Computed values

- ZrTaSi2 (R-3m): r2SCAN density of states within about 0.4 eV of the Fermi level 0.480 states/eV per atom